[the study of doping limits (r²SCAN, against HSE06's band edges)] ordered Ge0.125Si0.875 in I-42m: p-type doping limit above the valence-band top = -1.38 eV, n-type doping limit below the conduction-band bottom = -1.27 eV
[the study of doping limits (r²SCAN, against HSE06's band edges)] zinc-blende CdSe: p-type doping limit above the valence-band top = -0.16 eV, n-type doping limit below the conduction-band bottom = -1.00 eV
[the study of doping limits (r²SCAN, against HSE06's band edges)] SrB2Se4 in P21/c: p-type doping limit above the valence-band top = -0.20 eV, n-type doping limit below the conduction-band bottom = 1.77 eV, higher doping limit = 1.77 eV
[the study of doping limits (r²SCAN, against HSE06's band edges)] Zn5Te4S in R3m: p-type doping limit above the valence-band top = -0.31 eV, n-type doping limit below the conduction-band bottom = -0.22 eV
[the study of doping limits (r²SCAN, against HSE06's band edges)] CuBeP (copper beryllium phosphide) in P4/nmm: p-type doping limit above the valence-band top = -0.44 eV, n-type doping limit below the conduction-band bottom = 1.23 eV
[the study of doping limits (r²SCAN, against HSE06's band edges)] CsSiTe2 in I-42m: p-type doping limit above the valence-band top = 0.79 eV
[the study of doping limits (r²SCAN+rVV10, against HSE06's band edges)] NaCa2YTe4 in P2/m: p-type doping limit above the valence-band top = 0.52 eV, n-type doping limit below the conduction-band bottom = -0.37 eV
[the study of doping limits (r²SCAN, against HSE06's band edges)] CaBeBCN in P4/mbm: p-type doping limit above the valence-band top = 1.35 eV, n-type doping limit below the conduction-band bottom = -0.95 eV
[the study of doping limits (r²SCAN, against HSE06's band edges)] 4H-SiC in P63mc: p-type doping limit above the valence-band top = -0.67 eV, n-type doping limit below the conduction-band bottom = -1.26 eV, higher doping limit = -0.67 eV
[the study of doping limits (r²SCAN+rVV10, against HSE06's band edges)] ordered InSb0.25P0.75 in I-42m: p-type doping limit above the valence-band top = -0.41 eV, n-type doping limit below the conduction-band bottom = -0.84 eV
[the study of doping limits (r²SCAN+rVV10, against HSE06's band edges)] Y2O2Te in I4/mmm: p-type doping limit above the valence-band top = -0.24 eV, n-type doping limit below the conduction-band bottom = -1.71 eV
[the study of doping limits (r²SCAN+rVV10, against HSE06's band edges)] NaDyS2 (sodium dysprosium sulfide) in R-3m: p-type doping limit above the valence-band top = 0.57 eV, n-type doping limit below the conduction-band bottom = -0.39 eV, higher doping limit = 0.57 eV
[the study of doping limits (r²SCAN, against HSE06's band edges)] NaCu5As2S8 in Pm: p-type doping limit above the valence-band top = -0.58 eV, n-type doping limit below the conduction-band bottom = 0.32 eV
[the study of doping limits (r²SCAN, against HSE06's band edges)] La3Cu3Sb4 (lanthanum copper antimonide) in I-43d: p-type doping limit above the valence-band top = -0.55 eV, n-type doping limit below the conduction-band bottom = 0.06 eV
[the study of doping limits (r²SCAN+rVV10, against HSE06's band edges)] Cd2TeS in P-4m2: p-type doping limit above the valence-band top = -0.16 eV, n-type doping limit below the conduction-band bottom = -0.66 eV
[the study of doping limits (r²SCAN, against HSE06's band edges)] ordered In0.25Al0.75N in P-43m: p-type doping limit above the valence-band top = 0.50 eV, n-type doping limit below the conduction-band bottom = -0.69 eV, higher doping limit = 0.50 eV